First-principles data

PBE+U predicts that TaFeCa2O6 (P2_1/m, #11) has a lattice parameter along the a axis of 5.477 angstrom, a unit-cell edge length b of 7.784 angstrom, a unit-cell parameter c of 5.647 angstrom and a β (conventional cell) of 90.20 degrees.

PBE+D3(BJ) predicts that AlB5N5P (P3m1) (at 4 GPa) has a lattice parameter along the a axis of 2.642 angstrom, a unit-cell parameter c of 18.04 angstrom, a volumetric mass density of 2.773 g/cm^3, an average nearest-neighbor distance of 1.599 angstrom, a shortest B–neighbor distance in the first coordination shell of 1.525 angstrom and a first-shell B bond distance (max.) of 1.800 angstrom.

r²SCAN gives Hf2ZrTiO8 (Cm) (at 4 GPa) a lattice parameter along the a axis of 10.93 angstrom, a unit-cell edge length b of 3.931 angstrom, a unit-cell parameter c of 7.835 angstrom, a volumetric mass density of 6.585 g/cm^3, an average nearest-neighbor distance of 1.994 angstrom and a shortest O–neighbor distance in the first coordination shell of 1.925 angstrom.

GGA-PBEsol gives CdPb5Te6 (C2/m, #12) ([100] axis strained uniaxially by +1%) a lattice parameter along the a axis of 7.875 angstrom, a unit-cell edge length b of 13.48 angstrom, a unit-cell parameter c of 7.782 angstrom, a volumetric mass density of 8.165 g/cm^3, an average nearest-neighbor distance of 3.118 angstrom and a shortest Cd–neighbor distance in the first coordination shell of 3.052 angstrom.

GGA-PBE gives Ti3WSi8 (Amm2) (+2% uniaxial strain along [100]) a lattice parameter along the a axis of 7.300 angstrom, a unit-cell edge length b of 3.503 angstrom, a unit-cell parameter c of 13.51 angstrom, a volumetric mass density of 5.306 g/cm^3, an average nearest-neighbor distance of 2.515 angstrom and a shortest Ti–neighbor distance in the first coordination shell of 2.580 angstrom.

PBE+D3(BJ) gives AlB2N3 (P-6m2, #187) a lattice parameter along the a axis of 2.696 angstrom, a volumetric mass density of 2.380 g/cm^3, an average nearest-neighbor distance of 1.594 angstrom, a shortest N–neighbor distance in the first coordination shell of 1.557 angstrom and a first-shell N bond distance (max.) of 1.669 angstrom.

Experimentally, unstrained Nb2SrO6 (monoclinic, P21/c) has a density of 5.11 g/cm³ (298 K). GGA-PBEsol gives Nb2SrO6 (P4/mmm, #123) (biaxially strained by +0.75% in the (001) plane) a lattice parameter along the a axis of 3.954 angstrom, a unit-cell parameter c of 7.921 angstrom, a volumetric mass density of 4.954 g/cm^3, an average nearest-neighbor distance of 2.048 angstrom, a shortest Sr–neighbor distance in the first coordination shell of 2.703 angstrom and a first-shell Sr bond distance (max.) of 2.796 angstrom.

GGA-PBEsol predicts that ZnCuCdTe3 (Imm2, #44) ([010] axis strained uniaxially by -0.5%) has a lattice parameter along the a axis of 4.275 angstrom, a unit-cell edge length b of 4.287 angstrom, a unit-cell parameter c of 18.65 angstrom, a volumetric mass density of 6.064 g/cm^3, an average nearest-neighbor distance of 2.606 angstrom and a shortest Cd–neighbor distance in the first coordination shell of 2.784 angstrom.

GGA-PBEsol gives IrSrBaO4 (I4mm, #107) a lattice parameter along the a axis of 3.941 angstrom, a unit-cell parameter c of 12.92 angstrom, a volumetric mass density of 7.962 g/cm^3, an average nearest-neighbor distance of 2.155 angstrom, a shortest Ba–neighbor distance in the first coordination shell of 2.521 angstrom and a first-shell Ba bond distance (max.) of 2.844 angstrom.

GGA-PBE predicts that Co4CdCaO8 (F-43m, #216) (under an applied pressure of 5 GPa) has a lattice parameter along the a axis of 8.381 angstrom, a volumetric mass density of 5.825 g/cm^3, an average nearest-neighbor distance of 1.956 angstrom, a shortest Cd–neighbor distance in the first coordination shell of 2.122 angstrom, a first-shell Cd bond distance (max.) of 2.122 angstrom and a relative change in volume ΔV/V_0 of -2.643 %.

Experimentally, unstrained MoB2 (phase not stated) has a density of 7.78 g/cm³ (X-ray density). r²SCAN gives MoB2 (P6_3/mmc, #194) ([1-100] axis strained uniaxially by +2.25%) a lattice parameter along the a axis of 3.063 angstrom, a unit-cell parameter c of 13.88 angstrom, a volumetric mass density of 7.015 g/cm^3, an average nearest-neighbor distance of 1.943 angstrom, a shortest Mo–neighbor distance in the first coordination shell of 2.217 angstrom and a first-shell Mo bond distance (max.) of 2.378 angstrom.

r²SCAN gives Sn2InKO6 (P4/mmm, #123) (under an applied pressure of 5 GPa) a lattice parameter along the a axis of 3.994 angstrom, a unit-cell parameter c of 7.921 angstrom, a volumetric mass density of 6.405 g/cm^3, an average nearest-neighbor distance of 2.140 angstrom and an average distance from the Sn site to its 6 nearest neighbors of 2.008 angstrom.

Measurements on Se (P3221) find a = 4.366, c = 4.959 Å (hexagonal (hP3)) and a density of 4.81 g/cm³ (hexagonal chains, 298 K). PBE+D3(BJ) gives trigonal Se (P3221) a lattice parameter along the a axis of 4.061 angstrom, a unit-cell parameter c of 5.134 angstrom, a volumetric mass density of 5.365 g/cm^3, an average nearest-neighbor distance of 2.444 angstrom and a min. NN distance for Se of 2.444 angstrom.

Measurements on TaO2 (tetragonal, P42/mnm) at ambient pressure find a = 4.709, c = 3.065 Å and a density of 10 g/cm³ (298 K). GGA-PBEsol predicts that rutile-type TaO2 (under an applied pressure of 6 GPa) has a lattice parameter along the a axis of 4.921 angstrom, a unit-cell parameter c of 2.835 angstrom, a volumetric mass density of 10.30 g/cm^3 and an average nearest-neighbor distance of 1.993 angstrom.

PBE+U predicts that Co3VCa6O12 (C2, #5) has a lattice parameter along the a axis of 8.773 angstrom, a unit-cell edge length b of 9.122 angstrom, a unit-cell parameter c of 6.339 angstrom and a β (conventional cell) of 93.30 degrees.

GGA-PBE gives a 2D slab of HfS2 a lattice parameter along the a axis of 3.643 angstrom, an average nearest-neighbor distance of 2.552 angstrom and a vertical distance between the top and bottom atoms of 2.890 angstrom.

GGA-PBEsol gives Zn2SeTe (P-4m2, #115) a lattice parameter along the a axis of 4.146 angstrom, a unit-cell parameter c of 5.834 angstrom, a volumetric mass density of 5.587 g/cm^3, an average nearest-neighbor distance of 2.504 angstrom, a shortest Te–neighbor distance in the first coordination shell of 2.600 angstrom and a first-shell Te bond distance (max.) of 2.600 angstrom.

GGA-PBEsol gives In3GaN4 (P2/m) a lattice parameter along the a axis of 5.590 angstrom, a unit-cell edge length b of 3.221 angstrom, a unit-cell parameter c of 10.69 angstrom, a volumetric mass density of 8.235 g/cm^3, an average nearest-neighbor distance of 2.237 angstrom and a β (conventional cell) of 100.1 degrees.

GGA-PBEsol gives Ni2BaAs2 (C2/m, #12) (biaxially strained by +0.8% in the (001) plane) a lattice parameter along the a axis of 12.11 angstrom, a unit-cell edge length b of 4.144 angstrom, a unit-cell parameter c of 4.125 angstrom, a volumetric mass density of 6.890 g/cm^3, an average nearest-neighbor distance of 2.524 angstrom and a shortest Ni–neighbor distance in the first coordination shell of 2.316 angstrom.

GGA-PBEsol gives Al3NPAs (P3m1, #156) (biaxially strained by +2% in the (0001) plane) a lattice parameter along the a axis of 3.734 angstrom, a unit-cell parameter c of 9.016 angstrom, a volumetric mass density of 3.064 g/cm^3, an average nearest-neighbor distance of 2.169 angstrom, a shortest As–neighbor distance in the first coordination shell of 2.380 angstrom and a first-shell As bond distance (max.) of 2.439 angstrom.

PBE+U predicts that TiAlFeO5 (Cmc2_1, #36) has a lattice parameter along the a axis of 3.741 angstrom, a unit-cell edge length b of 9.759 angstrom and a unit-cell parameter c of 9.745 angstrom.

In experiments on HfO2 (tetragonal, P42/nmc), the density is 10 g/cm³ (high-temperature form). GGA-PBEsol gives ferroelectric orthorhombic HfO2 a lattice parameter along the a axis of 5.205 angstrom, a unit-cell edge length b of 4.998 angstrom, a unit-cell parameter c of 5.021 angstrom, a volumetric mass density of 10.70 g/cm^3, an average nearest-neighbor distance of 2.054 angstrom and a shortest Hf–neighbor distance in the first coordination shell of 2.026 angstrom.

rev-vdW-DF2 gives Ge4SSe3 (Pm, #6) ([010] axis strained uniaxially by +1%) a lattice parameter along the a axis of 4.327 angstrom, a unit-cell edge length b of 3.882 angstrom, a unit-cell parameter c of 10.94 angstrom, a volumetric mass density of 5.054 g/cm^3, an average nearest-neighbor distance of 2.539 angstrom and a shortest S–neighbor distance in the first coordination shell of 2.428 angstrom.

GGA-PBE predicts that NbTaS5 (Amm2, #38) has a lattice parameter along the a axis of 4.764 angstrom, a unit-cell edge length b of 4.911 angstrom, a unit-cell parameter c of 14.80 angstrom, a volumetric mass density of 4.165 g/cm^3, an average nearest-neighbor distance of 2.392 angstrom and a shortest S–neighbor distance in the first coordination shell of 2.347 angstrom.